| crystal | case | functional | remark | result |
|---|---|---|---|---|
| H atom transfer from adsorbed CH$_{3}$O to the Si-terminated TaSi$_{2}$(10-12) surface, leaving HCHO* | - | rev-vdW-DF2 | not checked against measurements; the surface itself rearranges | ΔE$_{rxn}$ (species adsorbed separately) 0.21 eV |
| *AlH(CH$_{3}$)$_{2}$Cl → *AlH(CH$_{3}$)$_{2}$ + *Cl on theta-CuAl$_{2}$(001) (Al-terminated) | - | r2SCAN+rVV10//rev-vdW-DF2 | this method puts whole depositions too far uphill; an adsorbate has partly split | ΔE$_{rxn}$ (species adsorbed separately) 0.12 eV |
| reaction MoCp2Cl2* + B* → MoCp2Cl* + BCl* on Mo(110) | - | rev-vdW-DF2 | this method puts whole depositions too far uphill | ΔE$_{rxn}$ (species adsorbed separately) -2.58 eV |
| OH-terminated a-MoO$_{3}$ (4.1 OH/nm²) as a model for molybdenum native oxide | reaction Hf(OtBu)4 → Hf(OtBu)3* + OtBu* (Hf(OtBu)4 = tetrakis(tert-butoxo)hafnium), 1.46 nm² supercell | HSE06-D3(BJ)//r2SCAN+rVV10 | not checked against measurements; one patch of a glass that a learned potential made | final-state energy with products adsorbed, relative to reactants at infinite separation -1.92 eV |
| amorphous SiO2 with 4.1 OH per nm² | reaction [C2H3O2]* + Ru(EtCp)(NC4H4) → EtCp* + [C2H3O2]Ru(NC4H4) (Ru(EtCp)(NC4H4) = (ethylcyclopentadienyl)(pyrrolyl)ruthenium) at a full inhibitor layer of acetic acid (bound by AcOH + OH* → C2H3O2* + H2O; 3.4 per nm²), 1.45 nm² cell | r2SCAN+rVV10 | not checked against measurements; one patch of a glass that a learned potential made; the by-product is still bonded; the slab has a lower form | reaction energy from separated reactants to an intermediate with the byproduct still bound 1.46 eV |
| Rh(111) with a terrace Cl coverage of 6.0 nm⁻² | etch step *RhCl + *Cl → RhCl2(g) (the Rh is an adatom, and takes Cl from the terrace), 0.99 nm² surface cell | RPBE//r2SCAN+rVV10 | not checked against measurements; another form of the site takes a further ligand with no barrier; its electronic state is in doubt; r2SCAN+rVV10's magnetism here may be an artefact | ΔE$_{r}$ to the lowest-energy adsorbed product found -0.62 eV |
| β-Si3N4(0001) with 6.0 OH and 6.0 NH per nm², carrying the product of O-H* + Ru(EtCp)2 → O-Ru(EtCp)* + EtCpH | reaction Ru(EtCp)* + H2 → RuH* + EtCpH, 1.50 nm² supercell | optB88-vdW//r2SCAN+rVV10 | not checked against measurements; a structure isn't fully relaxed; the slab has a lower form | reaction energy between isolated reactants and isolated products 3.59 eV; byproduct desorption energy, E$_{des}$ 3.42 eV |
| amorphous HfO$_{2}$ film surface with an areal OH density of 6.7/nm² | reaction [C5H7O2]* + Hf(OtBu)4 → OtBu* + [C5H7O2]Hf(OtBu)3* (Hf(OtBu)4 = tetrakis(tert-butoxo)hafnium) at a full inhibitor layer of acetylacetone (enol) (bound by Hacac + OH* → C5H7O2* + H2O; 3.3 per nm²), less one molecule per cell,, 1.19 nm² supercell | ωB97M-V//r2SCAN+rVV10 | not checked against measurements; one patch of a glass that a learned potential made | final-state energy with products adsorbed, relative to reactants at infinite separation 0.01 eV |
| bare Ru(0001) | reaction HfCp2Cl2 → Hf(C5H5)2Cl* + Cl* (HfCp2Cl2 = dichlorobis(cyclopentadienyl)hafnium) at a full inhibitor layer of (dimethylamino)trimethylsilane (bound by SiMe3(NMe2) → SiC5H14N* + ½ H2; 1.9 per nm²), 1.57 nm² cell | r2SCAN+rVV10 | not checked against measurements; a product has no bond to the surface, and might desorb; other bonds change too; the inhibitors move aside, over an unknown barrier | final-state energy with products adsorbed, relative to reactants at infinite separation -0.25 eV |
| dissociation of adsorbed H$_{2}$ into 2 adsorbed H atoms on Ir(111) at an EtCp coverage of 2.5 nm⁻² | surface cell area 1.61 nm² | optB88-vdW//rev-vdW-DF2 | not checked against measurements; it may split as it lands | ΔE$_{rxn}$ (species adsorbed separately) -0.67 eV |
| reaction W(N(CH3)2)2* + H* → W(N(CH3)2)* + HN(CH3)2* on Si-terminated tetragonal WSi2(112) | - | rev-vdW-DF2 | this method puts whole depositions too far uphill | ΔE$_{rxn}$ (species adsorbed separately) 0.43 eV |
| reaction SiCl* → Cl* + Si* on Mo/Si-terminated tetragonal MoSi2(110) | - | rev-vdW-DF2 | not checked against measurements | ΔE$_{rxn}$ (species adsorbed separately) -0.42 eV |
| the reaction CH2CH* → C2H2* + H* on Si-terminated NiSi2(111) | - | optB88-vdW//rev-vdW-DF2 | not checked against measurements | ΔE$_{rxn}$ (species adsorbed separately) 0.42 eV |
| reaction WHCp2* → WH(Cp)* + (Cp)* on W(110) | - | rev-vdW-DF2 | this method puts whole depositions too far uphill | ΔE$_{rxn}$ (species adsorbed separately) -0.29 eV |
| the reaction Nb(N(CH3)2)2* + H* → Nb(N(CH3)2)* + HN(CH3)2* on Si-terminated NbSi2(10-12) | - | rev-vdW-DF2 | this method puts whole depositions too far uphill | ΔE$_{rxn}$ (species adsorbed separately) 0.41 eV |
| reaction Ti(N(CH3)2)2Cp(NH)* → Ti(HN(CH3)2)(N(CH3)2)CpN* on N/Ti-terminated TiN(100) | - | optB88-vdW//rev-vdW-DF2 | this method puts whole depositions too far uphill | ΔE$_{rxn}$ (species adsorbed separately) 1.11 eV |
| surface reaction SiBr$_{2}$N(CH$_{3}$)$_{2}$_ads → N(CH$_{3}$)$_{2}$_ads + SiBr$_{2}$_ads on Mo$_{3}$Si(110), Si termination | - | RPBE//rev-vdW-DF2 | not checked against measurements | ΔE$_{rxn}$ (species adsorbed separately) 0.21 eV |
| elementary step SiF* + H* → HF* + Si* on CoSi(100) with mixed Co/Si termination | - | optB88-vdW//rev-vdW-DF2 | not checked against measurements | ΔE$_{rxn}$ (species adsorbed separately) 1.20 eV |
| Al(CH$_{3}$)$_{2}$* + TiBr$_{4}$* → Al(CH$_{3}$)$_{2}$Br* + TiBr$_{3}$* step on the (110) surface of Al$_{3}$Ti with Al termination | - | r2SCAN+rVV10//rev-vdW-DF2 | this method puts whole depositions too far uphill; may include the slab's own magnetism; the program warned about an electronic state; an adsorbate has partly split | ΔE$_{rxn}$ (species adsorbed separately) 0.22 eV |
| BC(a) → B(a) + C(a) step on the CoSi$_{2}$(111) slab terminated by Si | - | rev-vdW-DF2 | not checked against measurements; the surface itself rearranges | ΔE$_{rxn}$ (species adsorbed separately) 1.18 eV |
| the reaction CH3CH(CH)NC(CH3)N* → CH3CH(C)NC(CH3)N* + H* on Co(0001) | - | rev-vdW-DF2 | not checked against measurements | ΔE$_{rxn}$ (species adsorbed separately) -0.21 eV |
| step Al(acac)I2_ads → AlI$_{2}$_ads + acac_ads on the Al/Ir-terminated IrAl(110) slab | acac: acetylacetonate | rev-vdW-DF2 | this method puts whole depositions too far uphill | ΔE$_{rxn}$ (species adsorbed separately) 0.73 eV |
| surface reaction SiClOC(CH$_{3}$)(CHC(CH$_{3}$)(O))(ads) → SiOC(CH$_{3}$)(CHC(CH$_{3}$)(O))(ads) + Cl(ads) on CsCl-type RuSi(110) with Ru/Si termination | - | rev-vdW-DF2 | not checked against measurements | ΔE$_{rxn}$ (species adsorbed separately) 0.87 eV |
| HBr* ⟶ Br* + H* dissociation on the Si-terminated (111) facet of TiSi$_{2}$ (C54 phase) | - | rev-vdW-DF2 | not checked against measurements | ΔE$_{rxn}$ (species adsorbed separately) -1.18 eV |